Q: What does GGA-PBEsol give for B replacing C in antiperovskite Co3SnC (space group #221) (1 in 7)?
A: The substitution energy is -0.62 eV.

Q: What does r2SCAN+SOC give for Zn substituting for Ga in Zr4GaSb (space group P4/mcc) (1 in 4) (remark: doubtful: it includes the strain energy of another functional's geometry)?
A: The substitution energy is 1.13 eV.